DFT results

HSE06 gives Rb5Li3O4 (P-43m) (remark: doubtful: the cell and its end members may not have kept one structure) an E_mix (ref. Li2O and Rb2O, both Fm-3m) of 445.5 meV atom⁻¹.